DFT results

When the surface dissociation step HCO* + * → CO* + H* on Ni/Si-terminated NiSi(111) is calculated with harmonic transition-state theory on rev-vdW-DF2 (remark: this method missed its lab check on barriers; a much lower path may exist), the log10 of the forward rate constant in s⁻¹ (200 °C) is 0.2, the log10 of the forward rate constant in s⁻¹ (300 °C) is 2.7, the log10 of the forward rate constant in s⁻¹ (400 °C) is 4.5 and the log10 of the backward rate constant in s⁻¹ (300 °C, per site at unit coverages) is 5.1.
We ran harmonic transition-state theory on RPBE//rev-vdW-DF2 on the reaction CHCHCHC* → CHCHC* + CH* on Ru(0001) and found that its log10 of the forward rate constant in s⁻¹ (200 °C) is 4.3, its log10 of the forward rate constant in s⁻¹ (300 °C) is 5.9, its log10 of the forward rate constant in s⁻¹ (400 °C) is 7.0 and its log10 of the backward rate constant in s⁻¹ (300 °C, per site at unit coverages) is 5.2.
When decomposition of surface-bound Ti(C6H6) to Ti* and C6H6* on Al-terminated Al3Ti (110) is calculated with harmonic transition-state theory on rev-vdW-DF2 (remark: this method missed its lab check on barriers; the saddle has no imaginary mode on a rigid slab), the log10 of the forward rate constant in s⁻¹ (200 °C) is -10.9, the log10 of the forward rate constant in s⁻¹ (300 °C) is -6.6, the log10 of the forward rate constant in s⁻¹ (400 °C) is -3.5 and the log10 of the backward rate constant in s⁻¹ (300 °C, per site at unit coverages) is 8.6.
We ran harmonic transition-state theory on RPBE//rev-vdW-DF2 on the dissociation of MoO(OH)Br2* into MoOBr2* and OH* on Mo/N-terminated β-Mo2N(001) and found that its log10 of the forward rate constant in s⁻¹ (200 °C) is 3.5, its log10 of the forward rate constant in s⁻¹ (300 °C) is 5.2, its log10 of the forward rate constant in s⁻¹ (400 °C) is 6.4 and its log10 of the backward rate constant in s⁻¹ (300 °C, per site at unit coverages) is 11.6.
We ran harmonic transition-state theory on RPBE//rev-vdW-DF2 on the reaction Ni(CH3N(CH3)CH2C(CH3)O)* → Ni* + CH3N(CH3)CH2C(CH3)O* on Si-terminated NiSi2(111) (remark: the surface itself rearranges; an earlier saddle may be higher) and found that its log10 of the forward rate constant in s⁻¹ (200 °C) is 8.0, its log10 of the forward rate constant in s⁻¹ (300 °C) is 8.9, its log10 of the forward rate constant in s⁻¹ (400 °C) is 9.5 and its log10 of the backward rate constant in s⁻¹ (300 °C, per site at unit coverages) is 10.4.
We ran harmonic transition-state theory on r2SCAN+rVV10//rev-vdW-DF2 on the reaction Al(iPr-amd)* → Al* + iPr-amd* on Al-terminated θ-CuAl2(001) (iPr-amd: N,N'-diisopropylacetamidinate) (remark: the same calculation in rev-vdW-DF2 missed its lab check on barriers; no saddle, as the path falls straight to the products) and found that its log10 of the forward rate constant in s⁻¹ (200 °C) is 7.1, its log10 of the forward rate constant in s⁻¹ (300 °C) is 8.3, its log10 of the forward rate constant in s⁻¹ (400 °C) is 9.1 and its log10 of the backward rate constant in s⁻¹ (300 °C, per site at unit coverages) is 5.7.
When the elementary step CH2CH(CH2)O* + * → CH2CHCH2* + O* on Mo(110) is calculated with harmonic transition-state theory on RPBE//rev-vdW-DF2, the log10 of the forward rate constant in s⁻¹ (200 °C) is 12.4, the log10 of the forward rate constant in s⁻¹ (300 °C) is 12.5, the log10 of the forward rate constant in s⁻¹ (400 °C) is 12.6 and the log10 of the backward rate constant in s⁻¹ (300 °C, per site at unit coverages) is -5.1.
When the reaction W(Cp)* + O* → W* + cyclo[CH(O)CHCHCHCH]* on W(110) is calculated with harmonic transition-state theory on r2SCAN+rVV10//rev-vdW-DF2 (remark: the same calculation in rev-vdW-DF2 missed its lab check on barriers; the saddle is only one stage's, and another may be higher; the barrier may be too low, as DFT didn't follow the whole path; DFT didn't follow the whole path), the log10 of the forward rate constant in s⁻¹ (200 °C, per site at unit coverages) is -13.9, the log10 of the forward rate constant in s⁻¹ (300 °C, per site at unit coverages) is -9.6, the log10 of the forward rate constant in s⁻¹ (400 °C, per site at unit coverages) is -6.5 and the log10 of the backward rate constant in s⁻¹ (300 °C, per site at unit coverages) is 5.2.
When the reaction (Cp)* → cyclo[CCHCHCHCH]* + H* on Si-terminated PtSi(011) (axes b < a < c) is calculated with harmonic transition-state theory on r2SCAN+rVV10//rev-vdW-DF2 (remark: the same calculation in rev-vdW-DF2 missed its lab check on barriers; no saddle, as the path falls straight to the products), the log10 of the forward rate constant in s⁻¹ (200 °C) is -0.6, the log10 of the forward rate constant in s⁻¹ (300 °C) is 1.9, the log10 of the forward rate constant in s⁻¹ (400 °C) is 3.7 and the log10 of the backward rate constant in s⁻¹ (300 °C, per site at unit coverages) is -1.2.
We ran harmonic transition-state theory on rev-vdW-DF2 on the reaction CH3N(C)CH2CNCH2* → CH3N(C)CH2CNCH* + H* on Co(0001) (remark: this method missed its lab check on barriers) and found that its log10 of the forward rate constant in s⁻¹ (200 °C) is 8.8, its log10 of the forward rate constant in s⁻¹ (300 °C) is 9.6, its log10 of the forward rate constant in s⁻¹ (400 °C) is 10.2 and its log10 of the backward rate constant in s⁻¹ (300 °C, per site at unit coverages) is 8.2.
We ran harmonic transition-state theory on optB88-vdW//rev-vdW-DF2 on the reaction Si2H6* → 2 SiH3* on Si-terminated tetragonal MoSi2(112) precovered with 16.9 Si per nm² (cell cross-section 1.24 nm^2) (remark: the same calculation in rev-vdW-DF2 missed its lab check on clean surfaces' barriers; the surface itself rearranges; the layer rearranges into a lower form than its reference; the layer has a lower arrangement that the search missed; counts from the reactant's rearranged layer) and found that its log10 of the forward rate constant in s⁻¹ (200 °C) is 2.6, its log10 of the forward rate constant in s⁻¹ (300 °C) is 4.2, its log10 of the forward rate constant in s⁻¹ (400 °C) is 5.3 and its log10 of the backward rate constant in s⁻¹ (300 °C, per site at unit coverages) is -8.5.
We ran harmonic transition-state theory on r2SCAN+rVV10//rev-vdW-DF2 on iodine transfer from cyclo[CH(SiI)CHCHCHCH]* to the Sc/Si-terminated ScSi(010) surface (forming cyclo[CH(Si)CHCHCHCH]* + I*, axes c < a < b) (remark: the same calculation in rev-vdW-DF2 missed its lab check on barriers; the path may rise further; a lower path, on which other bonds change too, may exist; the barrier may be far too high, as the path may not begin at the reactant's lowest pose; only an estimate, as no saddle converged) and found that its log10 of the forward rate constant in s⁻¹ (200 °C) is 2.6, its log10 of the forward rate constant in s⁻¹ (300 °C) is 4.2 and its log10 of the forward rate constant in s⁻¹ (400 °C) is 5.3.